r²SCAN run on (110) Ga2GeMgN4 surface (Pmn21, orthorhombic) finished: IP = 5.3 eV
r2SCAN+rVV10 run on (010) CdCsSe3Y surface (Cmcm, orthorhombic) finished: IP = 3.2 eV
r²SCAN run on (100) AgN2P surface (I-42d, tetragonal) finished: IP = 5.5 eV
r²SCAN run on (10-1) O5ScSiY surface (C2/c, monoclinic) finished: IP = 7.1 eV
r²SCAN run on WO3 (P4/nmm), (001) surface finished: IP = 7.9 eV
r²SCAN run on In2O3 (Pbcn), (100) surface finished: IP = 6.0 eV; vs expt.: In2O3 (Ia-3): ionisation energy = 8.15 eV
r2SCAN+rVV10 run on bismuth oxysulfide (Bi2O2S) (Pnnm, orthorhombic), (010) slab finished: IP = 5.7 eV
r²SCAN run on (11-2) Ge2N6Sr5 surface (C2/c, monoclinic) finished: IP = 3.0 eV
r²SCAN run on (130) BiMg2O6P surface (Cmcm, orthorhombic) finished: IP = 5.5 eV
r2SCAN+rVV10 run on (210) PPdTm surface (Pnma, orthorhombic) (remark: 4f levels left out) finished: IP = 3.8 eV
r²SCAN run on (001) Se4SnTb2 surface (P2/m, monoclinic) (remark: 4f levels left out) finished: IP = 5.1 eV
r²SCAN run on (100) Ba2N8Si5 surface (Pmn21, orthorhombic) finished: IP = 5.0 eV
r²SCAN run on (10-10) Au2GaInO4 surface (P-3m1, trigonal) finished: IP = 5.2 eV
r2SCAN+rVV10 run on Cd5Te4S (R3m), (11-20) surface finished: IP = 5.6 eV
r²SCAN run on (10-10) Al3O14Si2Sr3Ta surface (P321, trigonal) finished: IP = 6.0 eV
r2SCAN+rVV10 run on (110) GePbS2 surface (Pmc21, orthorhombic) finished: IP = 4.9 eV